Pb5SnZnSe7 in R3m, +2% uniaxial strain along [0001]
functional: BEEF-vdW
energy relative to the unstrained structure: 0.565 meV/atom
applied uniaxial stress (σ > 0 for tension): 0.325 GPa

YSc2AlN4 in Cm
functional: PBEsol
min. optical phonon freq. at Γ (imag. as negative): 178.5 cm^-1

Hf4InGaC2 in R-3m
functional: r2SCAN
near-Fermi-level density of states (DOS, window half-width ≈ 0.2 eV): 0.239 states/eV per atom

Au2AgSb in P4/mmm, on the lattice of Pd2AgSb
functional: r2SCAN
near-Fermi-level density of states (DOS, window half-width ≈ 0.2 eV): 0.274 states/eV per atom
average electron speed at the Fermi level: 10.47 10⁵ m/s
C11: 260.3 GPa
C12: 127.3 GPa
C13: 208.5 GPa
C33: 198.7 GPa

ZnNi5 in R32
functional: PBEsol
near-Fermi-level density of states (DOS, window half-width ≈ 0.2 eV): 1.614 states/eV per atom
spin polarization near the Fermi level: -68.84 %
largest local magnetic moment (spin contribution): 0.435 μB
E − E(Cmmm): 26.69 meV/atom

Ta3Pd in Cmmm, under 8 GPa pressure
functional: PET-OMat-S (machine-learned potential)
compression modulus: 224 GPa

CdI2-type SiS2
functional: LDA
formation energy: -0.7 eV atom⁻¹
experiment: SiS2 (Ibam): formation enthalpy -0.8658 eV/atom (298 K)

Sc4ZrCd5 in P4/mmm, using the Sc4ZrZn5 cell parameters
functional: PET-OMAD-S (machine-learned potential)
compression modulus: 145 GPa

Cu5Co6Ga in Cmmm
functional: HSE06
remark: doubtful: it relaxed to a cell whose proportions differ from the given one's by over 8%
near-Fermi-level density of states (DOS, window half-width ≈ 0.4 eV): 0.266 states/eV per atom
spin polarization near the Fermi level: -18.02 %
largest local magnetic moment (spin contribution): 2.200 μB

PTlF6 in R-3
functional: PBEsol
remark: doubtful
electron band mass: 0.74 mₑ

MoNi7 in Fm-3m
functional: PBEsol
atomic volume: 11 Å3/atom

NbCo3Ti2 in P4/mmm
functional: MACE-MPA-0 (machine-learned potential)
atomic volume: 14 Å3/atom